First-principles data

outward hopping of atomic O at the Ir(111) facet, most weakly bound atom of a 15.5 atoms/nm² O adlayer (9 per cell), the rest remaining adsorbed, from its most stable site at a depth of 2.15–4.3 Å to its most stable subsurface site within 2.15 Å of the surface by RPBE on rescaled rev-vdW-DF2 geometries (remark: not checked against measurements; a lower route may have been missed; the saddle leads to a state with a displaced host atom) => overall barrier (without zero-point energy) 2.12 eV
single Ir adatom on 1.5% biaxially tensile-strained Ni(111) by transition-state theory on r2SCAN+rVV10 with RPBE's prefactor (remark: not checked against measurements; only a scale, as the barrier is under 3 kT) => rate per path of hopping in the easiest direction (100 °C) 1.7e+11 s⁻¹, rate per path of hopping in the easiest direction (250 °C) 3.4e+11 s⁻¹, rate per path of hopping in the easiest direction (400 °C) 5e+11 s⁻¹
Rh(cyclo[CCH2CH2CHCHCH2CH2CH]) on O-precovered Rh(211) (15.0 O atoms/nm²), periodic surface cell of 1.07 square nanometres by optB88-vdW//rev-vdW-DF2 (remark: the same calculation in rev-vdW-DF2 missed its lab check on clean surfaces; the surface itself rearranges; the search may have missed a lower arrangement of the layer) => formation energy (against Rh(s), CH4(g) and H2(g)) 7.30 eV
C (Fd-3m), Pt on C's site, net spin 0 μB at charge +2 and 1 μB at charge +1 by HSE06 (remark: such values missed their lab check) => relaxation energy (charge +2, from the geometry of charge +1) 0.28 eV, Huang Rhys factor (charge +2, from the geometry of charge +1) 9.2, effective phonon energy (charge +2, along the +2/+1 configuration coordinate) 30 meV, relaxation energy (charge +1, from the geometry of charge +2) 0.27 eV, Huang Rhys factor (charge +1, from the geometry of charge +2) 9.1, effective phonon energy (charge +1, along the +2/+1 configuration coordinate) 29 meV
gaseous YCl3(NHMe2), name: trichloro(dimethylamine)yttrium by CCSD(T)//ωB97X-D3(BJ) (remark: not checked against measurements) => vertical ionization energy 11.00 eV, adiabatic ionization energy (the cation is in loosely held pieces) 9.47 eV, adiabatic electron affinity 0.47 eV, anion vertical detachment energy 1.29 eV
gas-phase dissociation Cu(acac)(py)⁻ → Cu(py) + acac⁻, acac: acetylacetonato, py: pyridine by ωB97M-V//ωB97X-D3(BJ) (remark: not checked against measurements) => dissociation energy at 0 K 1.81 eV
theta-Al2O3, hafnium–vacancy complex (HfAl–VAl), charge 0, spin 1, on the Al site with 4 O at a mean 1.77 Å and the Al site with 4 O at a mean 1.77 Å, about Cs symmetry, nucleus: Al with 4 O at 1.74 to 1.79 Å, 1.79 Å from the atom with the most spin, mean of 2 alike by PBEsol on HSE06 geometries (remark: the ground state is unsure; the isotropic part lacks core polarization) => isotropic ²⁷Al hyperfine coupling a -11.2 MHz, axial ²⁷Al hyperfine coupling b (A∥ = a + 2b) 0.51 MHz
intermediate species in the vapor-phase ligand exchange of Sn(CH3)Cl with Al(CH3)3 producing Sn(CH3)2 and Al(CH3)2Cl, singlet spin state, old bonds retained alongside the new by ωB97X-D3(BJ) => Sn-Cl distance (bond that the reaction breaks) 2.60 Å, Sn-Cl Mayer bond order (bond that the reaction breaks) 0.48, Al-C distance (bond that the reaction breaks) 2.12 Å, Al-C Mayer bond order (bond that the reaction breaks) 0.60, Sn-C distance (bond that the reaction forms) 2.45 Å, Sn-C Mayer bond order (bond that the reaction forms) 0.53
added Al atom in a-As2Se3, net charge +3, mean of per-cell minimum-energy sites by r2SCAN (remark: a learned potential made the glass; the guest binds to a flaw of the glass in some cells) => Bader charge of Al 2.21 e, net spin moment 0.0 μB
Ca4Hf3O10 (Ruddlesden-Popper), film with 0% equibiaxial strain in the (001) plane, P21/c symmetry, Ruddlesden-Popper prototype cell axes, a ≤ b by LDA (remark: the same calculation in r2SCAN+rVV10 missed its lab check; the Ruddlesden-Popper cell can't hold tilts that may lower it; r2SCAN+rVV10 missed a lab check of how strain shifts anatase's soft mode) => soft-mode frequency along a 173 cm-1, soft-mode frequency along b 173 cm-1, soft-mode frequency along c 76 cm-1, soft-mode share of the ionic permittivity along a 0.14, soft-mode share of the ionic permittivity along b 0.14, soft-mode share of the ionic permittivity along c 0.14
Cl interstitial near the SiO2/Si3N4 interface, z = 2.5 Å into a-SiO2 (z = 0 at interface 2), nearest bonded atoms 1 N at q = +1 and 1 Si at q = -1 by TASK (remark: one site in one model; its depth differs with its charge; the same calculation in HSE06 missed its lab check) => effective correlation energy U (charge 0) 0.91 eV
a-InZnO (In:Zn = 2:1), In atom (bonded to 6 O; to 5 O without the defect; 2.56 Å from the defect) at interstitial H (charge +1; as a hydroxyl; nearest metals In at 2.6 Å, Zn at 2.6 Å, In at 2.7 Å, In at 2.7 Å and In at 3.0 Å) by LAK on r2SCAN geometries (remark: such values missed their lab check, which had only other elements; a learned potential made the glass; includes a lasting rearrangement of the glass) => quadrupole coupling C_Q of ¹¹⁵In 160 MHz
amorphous In-Ga-Zn-O (In:Ga:Zn = 2:3:1), In atom (bonded to 5 O; to 4 O without the defect; 2.59 Å from the defect) at interstitial H (charge +1; as a hydroxyl; nearest metals Ga at 2.5 Å, In at 2.6 Å, In at 2.6 Å, In at 2.8 Å and Zn at 3.2 Å) by LAK on r2SCAN geometries (remark: such values missed their lab check, which had only other elements; a learned potential made the glass; includes a lasting rearrangement of the glass) => quadrupole coupling C_Q of ¹¹⁵In -337 MHz
reconstructed clean β-Si3N4(0001) surface after adsorption of 4.0 H/nm², in-plane supercell area: 1.50 nm2 by HSE06//r2SCAN+rVV10 => highest occupied level of the slab's upper half (relative to vacuum) -6.07 eV, lowest unoccupied level of the slab's upper half (relative to vacuum) -1.42 eV
(110) MgF2 surface, ligand transfer F* + Ga(CH3)3 → CH3* + GaF(CH3)2, which hands CH3 to a top Mg atom (originally bonded to 5 F), in-plane supercell area: 1.58 nm2 by RPBE//r2SCAN+rVV10 (remark: r2SCAN+rVV10 missed its lab check on barriers; a lower path may exist; no saddle was found; the ligand ends on another atom) => activation barrier (from the adsorbed state) 1.45 eV
HfO2/SiO2 bilayer on (001)-oriented Si0.75Ge0.25 epitaxially strained to the Si lattice, Si atom (bonded to 1 H at 1.48 Å, 2 Si at 2.34 to 2.36 Å and 1 Ge at 2.39 Å; bonded to the added H; 1.5 Å into the Si0.75Ge0.25 from the Si0.75Ge0.25/SiO2 interface at the channel's upper face) at a Si vacancy with added 3 H (charge +1; 2.9 Å into the Si0.75Ge0.25 from the Si0.75Ge0.25/SiO2 interface at the channel's upper face) in a stack by PBEsol ΔSCF on HSE06 geometries (remark: atoms' shifts narrowly missed their lab check; one small model of the interface; the alloy is an ordered stand-in; the frozen core made Si's shifts 12% too large in test molecules) => core-level Si 2p binding-energy shift (relative to the same atom without the defect) -0.08 eV, initial-state part of the Si 2p shift (relative to the same atom without the defect) -0.18 eV, final-state (screening) part of the Si 2p shift (relative to the same atom without the defect) 0.10 eV
non-crystalline InGaZnO4 formed by cooling at 270 kelvin per picosecond, In atom (neighbours O at 2.08, 2.09, 2.12, 2.20 and 2.33 Å; nearest metal Zn at 2.94 Å; 7.58 Å from the defect) at an O vacancy holding one H (charge 0; as H on metal; the missing O was bonded to 2 In and 2 Zn; nearest metals Zn at 1.7 Å, Zn at 1.8 Å, Ga at 2.7 Å, In at 2.7 Å and Ga at 3.3 Å) by LAK on r2SCAN geometries (remark: a learned potential made the glass; it may ionize in a larger cell; this form is never the stable one in HSE06) => net s spin on the atom (in its PAW sphere) 0.003 electrons, net p spin on the atom (in its PAW sphere) 0.001 electrons, net d spin on the atom (in its PAW sphere) 0.000 electrons
diffusion of the pair of substitutional Ru and a vacancy on Al sites in bulk L12 Al3Sc by RPBE (remark: not checked against measurements) => migration barrier 1.83 eV
AlCl4 on θ-CuAl2(101), Al/Cu termination by r2SCAN+rVV10//rev-vdW-DF2 (remark: the same calculation in rev-vdW-DF2 missed its lab check; some starts fell apart, so it may be short-lived) => formation energy (against Al(s), HCl(g) and H2(g)) -5.86 eV
RhCl(CO)2(ads) → Rh(CO)2(ads) + Cl(ads) on Si-terminated RhSi(011), MnP structure with axes b < a < c, at an Rh precoverage of 20.2 nm⁻², periodic surface cell of 1.58 square nanometres by r2SCAN+rVV10//rev-vdW-DF2 (remark: the same calculation in rev-vdW-DF2 missed its lab check on clean surfaces' barriers; the surface itself rearranges; the clean surface's value is doubtful) => energy of the transition state less that on the clean surface, both relative to the gas -1.75 eV
AlNi3 (Pm-3m), iodine in an interstitial position (I_i), another low site, I takes a site of Al and pushes that atom out, I next to 11 Ni, one Al atom moved from its own site to a site of Ni, host Ni displaced off the lattice sites, 0.32 Å from the nearest ideal Al site by r2SCAN (remark: run without spin, though r2SCAN would give the crystal moments; rough, from a coarse k-mesh) => relaxation volume 31.5 Å³
4H-SiC (P63mc), As on Si's site next to Ti on Si's site, 4H polytype, charge 0, spin 1/2, on the hexagonal site of Si and the quasi-cubic site of Si, about Cs symmetry, nucleus: Ti with 4 C at 2.01 to 2.13 Å, part of the defect and with the most spin by HSE06 => net spin on the atom (in its Voronoi cell) 0.801 electrons, net s spin on the atom (in its PAW sphere) 0.007 electrons, net p spin on the atom (in its PAW sphere) 0.006 electrons, net d spin on the atom (in its PAW sphere) 0.738 electrons
zinc and hafnium co-doped zinc blende Al0.67Sc0.33N, 8.33 at.% Zn and 8.33 at.% Hf on the cation sublattice, no applied stress, one SQS realization with cell contents Al24Sc16Hf4Zn4N48 by HSE06 on r2SCAN+rVV10 geometries (remark: not checked against measurements) => energy relative to the wurtzite phase 126.8 meV per formula unit
SiO2 film on (11-20)-oriented 4H-SiC, C atom (bonded to 1 C at 1.57 Å and 3 Si at 1.93 to 1.95 Å; 1.7 Å from the defect's centre; 3.9 Å into the 4H-SiC from the interface) at a Si vacancy (charge +1; spin moment 1 μB; 5.3 Å into the 4H-SiC from the interface) in a stack by HSE06 ΔSCF (remark: atoms' shifts narrowly missed their lab check; one small model of the interface; the mean of any spin-split line; atoms move off their sites) => core-level C 1s binding-energy shift (relative to the mean line inside the 4H-SiC without the defect) 1.24 eV